{"formula": "CaNi4Si6", "sg": "I-42m", "case": "(001) face, 12.6 Å film", "xc": "MS-PBEl", "electronic DOS in a window of about ±0.2 eV centered on the Fermi energy [states/eV per atom]": 0.324}
{"formula": "La3FeAl3Si2", "sg": "P-62m", "case": "(10-10) surface, 6.1 Å film", "xc": "r2SCAN+rVV10", "electronic DOS in a window of about ±0.2 eV centered on the Fermi energy [states/eV per atom]": 0.511, "spin polarization P close to the Fermi level [%]": -30.87, "largest local spin magnetic moment μ_spin [μB]": 2.623}